Compound	Symmetry	Case	Functional	Remark	Result
cubic WV	Pm-3m	(211) surface plane	r²SCAN	-	surface energy 3.4 J/m²
rhombohedral Ag8SF6	R-3	-	r2SCAN+rVV10	-	net moment 0.0 μB per atom
tetragonal SbBO4	I41/amd	-	HSE06	-	theoretical least direct gap 3.72 eV; theoretical band gap with spin-orbit coupling 3.69 eV; density 6.11 g/cm³; energy above competing phases 104 meV/atom
hexagonal K6O	P63/m	(10-11) surface plane	r²SCAN	-	surface energy 0.1 J/m²
L12-ordered Pt3Co	-	-	r²SCAN	-	density 18.44 g/cm³; energy above competing phases -3 meV/atom; cohesive energy 5.58 eV/atom; states at Fermi level 0.79 per eV per atom
cubic Ga2CaO4	Fd-3m	temperature: 300, carriers: electrons, doping: 19	r²SCAN	-	ratio of the best axis's peak power factor with electrons at 300 K by AMSET to the worst axis's at that doping 1.0; peak figure of merit with electrons at 300 K for an assumed lattice 0.10; electrons' deformation potential 5.8 eV; electronic permittivity, as AMSET was given it 3.7; static permittivity, as AMSET was given it 11.4; polar phonon's effective energy 73 meV
tetragonal W3Ta2Si10	I4/mmm	(103) surface plane	r²SCAN	-	surface energy 2.5 J/m²
Re3ON	R-3m	-	r²SCAN	-	density 16.49 g/cm³; energy above competing phases 161 meV/atom; cohesive energy 6.45 eV/atom; states at Fermi level 0.28 per eV per atom
monoclinic GeSi2O6	C2	-	G0W0 with spin-orbit coupling	-	theoretical band gap 8.6 eV
cubic MgBa4Sb3O12	Im-3m	-	r²SCAN	-	theoretical band gap 0.0 eV
rhombohedral BiLuCl6	R3	-	r²SCAN	-	density 3.89 g/cm³; energy above competing phases -1 meV/atom; cohesive energy 3.66 eV/atom
tetragonal CuNi2Fe	P4/mmm	-	r²SCAN	-	volume 11 Å³ per atom
monoclinic AuAgBr2	C2/m	-	HSEsol, of the electrons alone, at long wavelengths	-	birefringence 0.344; refractive index 2.102
Fe2NiPt	P4/mmm	(111) surface	r²SCAN	-	work function 4.9 eV
monoclinic Sn2ZrSe4	C2/m	(10-1) surface plane	r2SCAN+rVV10	-	surface energy 0.2 J/m²
triclinic Cu3Ge15O26	P1	-	r²SCAN	-	density 6.14 g/cm³; energy above competing phases 100 meV/atom; cohesive energy 4.78 eV/atom; states at Fermi level 0.09 per eV per atom
KFeO2	Pna21	-	r2SCAN+U	-	density 3.28 g/cm³; energy above competing phases 6 meV/atom
AlHCl2	Immm	wavelength: 193, thickness: 2000, diameter: 80, bias: 5, gap: HSE06, bands: semilocal	a photodiode's simulation (drift-diffusion, with HSE06's gap and AMSET on r2SCAN's bands)	-	photodiode bandwidth 1.02 GHz; quantum efficiency at 193 nm 100 %; bandwidth-efficiency product 1.02 GHz; saturation current density 71.6 A/cm²
Tl6Ge2O7	P-3	-	HSE06 with spin-orbit coupling	-	theoretical band gap 2.2 eV
tetragonal PbSr3S4	I4/mmm	-	r2SCAN+rVV10	-	density-of-states mass of the electrons 0.61 mₑ; density-of-states mass of the holes 0.91 mₑ; electrons' least distance to the next band, among the states near their edge 0.09 eV; electron mass in the lightest direction 0.19 mₑ; electron mass in the heaviest direction 2.00 mₑ; distance from the electrons' edge to the other spin's 0.00 eV
rhombohedral PtNiO2	R-3m	-	r2SCAN+U	-	net moment 0.3 μB per atom
cubic SbAs	P213	carriers: electrons	PBEsol, with the gap widened to HSE06's	-	electronic permittivity with the gap widened to HSE06's 15.3; static permittivity with the gap widened to HSE06's 16.0
hexagonal Cs2GeO3	P63	(11-20) surface plane	PBEsol	-	surface energy 0.2 J/m²
rhombohedral Lu2AsTe	R-3m	-	r2SCAN+rVV10	-	density 9.28 g/cm³; energy above competing phases 26 meV/atom; cohesive energy 5.27 eV/atom; states at Fermi level 0.34 per eV per atom
tetragonal Au4Pd4Sb	I4/mmm	spin-orbit: if heavy	the Boltzmann equation for a metal (on r2SCAN's electron-phonon coupling, with PBEsol's spin-orbit correction)	-	phonon-limited resistivity at 300 K in r2SCAN, with any correction for spin-orbit coupling 18.07 μΩ cm; phonon-limited resistivity at 300 K along the best direction in r2SCAN, with any correction for spin-orbit coupling 14.02 μΩ cm; ratio of the highest to the lowest resistivity by direction in r2SCAN, with any correction for spin-orbit coupling 1.51; mean free path of electrons at 300 K in r2SCAN, with any correction for spin-orbit coupling 11.2 nm; Drude lifetime of the electrons at 300 K in r2SCAN, with any correction for spin-orbit coupling 16.2 fs; resistivity at 300 K of a square wire 8 nm wide in r2SCAN, with any correction for spin-orbit coupling 29.4 μΩ cm
rhombohedral In6Cu3TlGeTe13	R3	temperature: 300	Boltzmann equation in r2SCAN+rVV10	-	mean lattice thermal conductivity in r2SCAN with dispersion forces at 300 K 0.25 W/(m K); lattice thermal conductivity in its worst direction at 300 K by the Boltzmann equation in r2SCAN 0.24 W/(m K); ratio of the best direction's lattice thermal conductivity to the worst's at 300 K by the Boltzmann equation in r2SCAN 1.10; mean width of the phonons, as a share of their frequency, at 300 K by the Boltzmann equation in r2SCAN 5.20 %; share of the lattice thermal conductivity that is tunnelling between modes at 300 K by the Boltzmann equation in r2SCAN 58.00 %
orthorhombic Sb2TeS2	Pnma	-	r2SCAN+D4	-	density 4.86 g/cm³; energy above competing phases 27 meV/atom
paramelaconite (Cu4O3)	-	temperature: 300	r2SCAN+U	-	share of the heat-carrying phonons' scattering that is by four-phonon collisions at 300 K by the Boltzmann equation in r2SCAN+U 17.2 %; free path beyond which half of the heat is carried at 300 K by the Boltzmann equation in r2SCAN+U 42.0 nm; rise in the lattice thermal conductivity in r2SCAN+U at 300 K with one isotope of each element 3.1 %
triclinic Zr2Hf2LaSr2TlO12	P1	temperature: 300	HSE06	-	lattice thermal conductivity along c at 300 K by the Boltzmann equation in HSE06 2.22 W/(m K)
K4Ca3LaMn8Sn4Sb4	P4mm	-	r²SCAN	the magnetic order is undecided	largest atomic moment 4.20 μB; magnetisation 0.01 T; size of the spin polarisation at Fermi level 50 %; lead of parallel spins over the best other order -210 meV per magnetic atom
orthorhombic AlBS3	Cmc21	-	HSE06+D3	-	theoretical band gap 1.6 eV
trigonal Al4ZnP4S	P3m1	-	HSE06	-	theoretical least direct gap 2.10 eV; density 2.67 g/cm³; energy above competing phases 12 meV/atom